Simulation summary

rhombohedral ordered Mg$_{0.25}$Cd$_{0.75}$S$_{0.25}$Te$_{0.75}$ (space group R3m)
functional: r²SCAN
calculated direct band gap: 0.934 eV